At the r2SCAN on r2SCAN+rVV10 geometries level, a free-standing (011) film of 8 cation layers cut from polar orthorhombic (Pca21) HfO2 (polar axis c, with 1 × (O replaced by N on the positive face and H⁺ added on the negative face) per 37 Å² cell) (remark: not checked against measurements) shows a surface energy (mean of both faces, relative to the crystal and free NH3 and H2O at 0 K) of 2.0 J/m², an energy relative to the bulk monoclinic (P21/c) phase and free NH3 and H2O at 0 K of 632.2 meV per cation and an energy of the crystal that it was cut from relative to the bulk monoclinic (P21/c) phase of 61.7 meV per cation.